DFT results

| compound | case | theory | remark | log10 of the reactive sticking coefficient at 300 °C, neglecting site blocking by the layer |
|---|---|---|---|---|
| CH$_{3}$CH$_{2}$I(ads) → CH$_{2}$CH$_{2}$I(ads) + H(ads) on Ru(0001) with 1.3 nm⁻² of preadsorbed 2,4-dimethylpentadienyl | 1.59 nm² cell, dmpd: 2,4-dimethylpentadienyl | harmonic transition-state theory on r²SCAN+rVV10//rev-vdW-DF2 | the same calculation in rev-vdW-DF2 missed its lab check on clean surfaces' barriers; any barrier to entering the layer is left out; the saddle is mainly another motion than the bond's breaking; may be too fast, as any rise to the separated fragments isn't counted; a reactant or product has no intact minimum; further bonds break past the saddle | 0.0 |
| N$_{2}$H$_{4}$* decomposition to NH$_{2}$NH* + H* over Rh(211) in the presence of coadsorbed ethylcyclopentadienyl (EtCp) at 1.7 nm⁻² | slab area 1.78 × 10⁻¹⁴ cm² per cell | harmonic transition-state theory on rev-vdW-DF2 | this method missed its lab check on clean surfaces' barriers; any barrier to entering the layer is left out | 0.0 |